First-principles data

According to r2SCAN-L, tetragonal In$_{12}$MgCa$_{3}$ [P4/mmm] (remark: doubtful) has a density of states within about 0.4 eV of the Fermi energy of 0.483 states/eV per atom.
According to HISS, Cl substituting for Se (site 4 of 4) in TaW3S4Se4 [Cm] (1 in 8) has a density of states within about 0.4 eV of the Fermi energy of 0.131 states/eV per atom.
According to r²SCAN, a neutral Ga-site vacancy (6-fold site) in triclinic Ga$_{9}$Zn$_{3}$Sr [P$\bar{1}$] (26-site supercell) has a density of states within about 0.4 eV of the Fermi energy of 0.341 states/eV per atom.
According to HSE06, La replacing Ta in trigonal TaSi$_{2}$ [P3$_{2}$12] (substituted fraction x = 1/9) has a density of states within about 0.4 eV of the Fermi energy of 0.223 states/eV per atom.
According to r²SCAN, a neutral Ir vacancy (site 3 of 3) in Ca2Ir4ZnGe3 [P-4m2] (30-atom cell) has a density of states within about 0.4 eV of the Fermi energy of 0.365 states/eV per atom.
At the TPSS level, rhombohedral FeNb$_{3}$Zr$_{2}$ [R$\bar{3}$m] shows a density of states within about 0.4 eV of the Fermi energy of 0.935 states/eV per atom.
According to r²SCAN, PbSnRb2KCl8 [No. 2] (remark: doubtful: the average over energy may be far from the value at the Fermi level itself, and can even change the other way) has a density of states within about 0.4 eV of the Fermi energy of 0.214 states/eV per atom.
At the HISS level, neutral antisite Mg on the Al sublattice in triclinic Al$_{2}$Au$_{8}$Mg [P$\bar{1}$] (33-site supercell) shows a density of states within about 0.4 eV of the Fermi energy of 0.202 states/eV per atom.
According to TM, a neutral Ag vacancy (site 2 of 2) in RbAgBr3 [I4/m] (30-atom cell) has a density of states within about 0.4 eV of the Fermi energy of 0.362 states/eV per atom.
According to GGA-PBEsol, Co replacing Pt in B20 AlPt (substituted fraction x = 1/32) (remark: doubtful) has a density of states within about 0.4 eV of the Fermi energy of 0.246 states/eV per atom.
At the r²SCAN level, neutral antisite Cu on the Al sublattice in cubic AlCuGe [F$\bar{4}$3m] (24-site supercell) shows a density of states within about 0.4 eV of the Fermi energy of 0.267 states/eV per atom.
According to rev-vdW-DF2, Ta2AlC MAX phase [P63/mmc] has a density of states within about 0.4 eV of the Fermi energy of 0.317 states/eV per atom.